First-principles data

ordered CdAlSi0.5Ge0.5O4F [C2, #5]
functional: HSE06
avg. NN distance at the Cd site (7 neighbors): 2.409 Å

CdAsP [C2, #5]
functional: PBEsol
avg. NN distance at the Cd site (7 neighbors): 2.902 Å